Calculated properties

Crystal & Space group & Case & Functional & Volume [Å³/atom] \\
\hline
AlBP₂ & #115 & -1% uniaxial strain along [110] & PBEsol+D3(BJ) & 15.3 \\